HfTiInAl (space group P4mm), neutral Al vacancy, 32-atom cell
functional: DFT (PBEsol)
density of states within about 0.4 eV of the Fermi level: 0.835 states/eV per atom

Ga3In2AlPAs5 (space group #146)
functional: rSCAN
energy of formation: -0.44 eV per atom

Cu4RhNb (space group #216), neutral V(Cu), cell size N_atoms = 24
functional: DFT (r2SCAN)
mean outward shift of the defect site's first shell of neighbours: -0.142 Å
largest shift of a host atom: 0.169 Å

ZnFe8(110) slab (space group #139), film 11.9 angstroms in thickness
functional: r2SCAN+rVV10
work function: 4.86 eV

SnGeSi2O8 (space group #1)
functional: DFT (r2SCAN)
energy of formation: -2.30 eV per atom

D019 Ti3Sn (space group P63/mmc)
functional: DFT (r2SCAN)
density of states within about 0.2 eV of the Fermi level: 1.028 states/eV per atom

Ta4ZrC5 (space group #139), Ti(Ta) (site 2 of 2), 1 in every 20 substituted
functional: MACE-MPA-0 (machine-learned potential)
substitution energy: -0.78 eV

Al2BP3(100) slab (space group #44), film 9.0 angstroms in thickness
functional: hybrid DFT (HSE06)
calculated smallest direct gap: 1.780 eV

Ga3CoTi2(10-10) slab (space group #194), film 4.3 angstroms in thickness
functional: r2SCAN+rVV10
net moment: 0.54 μB per atom

Ag3PdNi4 (space group #69)
functional: DFT (r2SCAN)
density of states within about 0.4 eV of the Fermi level: 0.852 states/eV per atom
spin polarisation near the Fermi level: -64.78 %
largest spin moment on one atom: 0.658 μB

In2Co(101) slab (space group #140), film 4.2 angstroms in thickness
functional: DFT (r2SCAN)
electron affinity: 3.99 eV

NaFeGe2O6 (space group C2/c), (001) surface, 7.9 Å film
functional: WC
remark: not the ground state
calculated band gap: 0.00 eV

PdPt3Y2Ge4 (space group #21), Ni(Pt) (4-fold site), 1 in every 9 substituted
functional: DFT (r2SCAN)
density of states within about 0.4 eV of the Fermi level: 0.447 states/eV per atom

ordered Ti2Ge0.5Si0.5(101) slab (space group #124), film 7.7 angstroms in thickness
functional: DFT (PBEsol)
surface energy: 2.21 J/m²

NbTaTi2O8 (space group #8)
functional: DFT (PBEsol)
density of states within about 0.4 eV of the Fermi level: 0.525 states/eV per atom

BiNbZr2 (space group #123)
functional: DFT (r2SCAN)
lattice constant a: 3.703 Å
lattice constant c: 6.405 Å
density: 9.159 g/cm³
mean distance to the nearest neighbour: 3.054 Å
shortest distance between two atoms: 3.038 Å

Zr2ScBa3O9 (space group #164), neutral V(O) (next to 2 Zr), 30-atom cell, μi = μi(pure element)
functional: MS-B86bl
remark: doubtful: it includes the strain energy of another functional's geometry
defect formation energy: 0.11 eV

Ni3Pd3GeSi5 (space group #99), Fe(Ni) (site 2 of 3), 1 in every 12 substituted
functional: SOGGA
density of states within about 0.4 eV of the Fermi level: 0.272 states/eV per atom

AsSe2 (space group #5), isolated sheet, 1-layer
functional: r2SCAN+D3(BJ)
mean electron mass: 0.81 electron masses

antiperovskite ZnNi3C, Al(Zn), 1 in every 8 substituted
functional: hybrid DFT (HSE06)
density of states within about 0.4 eV of the Fermi level: 0.449 states/eV per atom

Ti2Ga3AlO10 (space group #8)
functional: DFT (PBEsol)
mean electron mass: 1.60 electron masses

FeSnMgF6 (space group #5), neutral V(F) (site 1 of 3), cell size N_atoms = 27
functional: DFT (PBEsol)
net spin moment of the cell: 11 μB
largest spin moment on one atom: 3.445 μB

ordered MoAs0.75P0.25 (space group #6), neutral V(P), cell size N_atoms = 32
functional: hybrid DFT (HSE06)
density of states within about 0.4 eV of the Fermi level: 0.452 states/eV per atom

Sn8Cu7Au (space group #164), neutral V(Sn) (site 2 of 4), cell size N_atoms = 48
functional: DFT (r2SCAN)
mean outward shift of the defect site's first shell of neighbours: 0.022 Å
largest shift of a host atom: 0.075 Å